compound & space group & method & result \\
\hline
barium triselenide (BaSe3) & P-421m & r2SCAN+rVV10 & average phonon frequency of the Ba atoms 79 cm-1; average phonon frequency of the Se atoms 130 cm-1 \\
Bi4V2O11 & P-1 & r2SCAN & average phonon frequency of the Bi atoms 96 cm-1; average phonon frequency of the V atoms 406 cm-1; average phonon frequency of the O atoms 375 cm-1 \\
BaSrRhO3 & C2/m & r2SCAN & average phonon frequency 247 cm-1; equivalent Debye temperature for the first phonon frequency moment 473 K; largest frequency gap in the phonon band structure 109 cm-1; zero-point vibrational energy 45.8 meV/atom; specific heat cv at 298 K 0.346 J/(g K) \\
SrHf4(AsO4)6 & R-3 & r2SCAN & average phonon frequency of the Sr atoms 101 cm-1; average phonon frequency of the Hf atoms 160 cm-1; average phonon frequency of the As atoms 346 cm-1; average phonon frequency of the O atoms 462 cm-1 \\
half-Heusler MgNiBi & F-43m & r2SCAN & average phonon frequency of the Mg atoms 214 cm-1; average phonon frequency of the Ni atoms 152 cm-1; average phonon frequency of the Bi atoms 90 cm-1 \\
AsPO5 & P212121 & r2SCAN & average phonon frequency of the As atoms 321 cm-1; average phonon frequency of the P atoms 645 cm-1; average phonon frequency of the O atoms 547 cm-1 \\
Ca2AlGeP & P21/m & r2SCAN & average phonon frequency 194 cm-1; equivalent Debye temperature for the first phonon frequency moment 371 K; largest frequency gap in the phonon band structure 0 cm-1; zero-point vibrational energy 36.0 meV/atom; specific heat cv at 298 K 0.544 J/(g K) \\
BiInTa2O8 & P-1 & r2SCAN & average phonon frequency of the Bi atoms 98 cm-1; average phonon frequency of the In atoms 167 cm-1; average phonon frequency of the Ta atoms 177 cm-1; average phonon frequency of the O atoms 430 cm-1 \\